Q: What does r²SCAN give for X2-Y<sub>2</sub>SiO<sub>5</sub> (20-1) (space group C2/c)?
A: The surface energy is 1.10 J/m².

Q: What does r²SCAN give for Ag<sub>23</sub>RhSnSb<sub>7</sub>O<sub>32</sub> (010) (space group C2) (remark: perhaps lowered by a distortion)?
A: The surface energy is 0.76 J/m².